Computed values

DFT (PBEsol) predicts that RhNaRb2F6 in Fm-3m, #225 has a lowest zone-center optical phonon frequency (negative if imaginary) of 67.26 1/cm, a κl,avg (300 K) of 1.393 W/mK and a directionally averaged lattice thermal conductivity at room temperature without isotope scattering of 1.395 W/mK. hybrid DFT (HSE06) gives Cd4SSeTe2 in R3m, #160 ((0001) in-plane biaxial strain of +0.5%) a lowest zone-center optical phonon frequency (negative if imaginary) of 26.10 1/cm. DFT (r2SCAN) predicts that SnHgN2 in I-42d, #122 has a lowest zone-center optical phonon frequency (negative if imaginary) of 49.79 1/cm. GFN1-xTB (tight binding) gives Al2Ga2As3Sb in C2, #5 ((001) in-plane biaxial strain of -1%) a lowest zone-center optical phonon frequency (negative if imaginary) of 38.47 1/cm. DFT (r2SCAN) predicts that Al2In4AsSb5 in P3m1, #156 has a lowest zone-center optical phonon frequency (negative if imaginary) of 25.70 1/cm. DFT (r2SCAN) predicts that LiNiYSi2 in I-4m2, #119 has a lowest zone-center optical phonon frequency (negative if imaginary) of 147.5 1/cm. DFT (LDA) gives SiGe in Fmmm (at 2 GPa) a lowest zone-center optical phonon frequency (negative if imaginary) of 96.91 1/cm. DFT (r2SCAN) gives HfPbK2Te4 in P2/m, #10 a lowest zone-center optical phonon frequency (negative if imaginary) of 37.46 1/cm.